Simulation summary

According to LDA, IrNiGe2 (space group Pmn21) has an average DOS within approximately ±0.2 eV of the Fermi level of 0.200 states/eV per atom.
At the PBEsol level, Al₃Cu(101̄0) surface (space group P3̄m1) (4.8 Å thin film) (remark: doubtful: the k-mesh, or the interpolation on it, may be too coarse) shows an average DOS within approximately ±0.2 eV of the Fermi level of 0.210 states/eV per atom.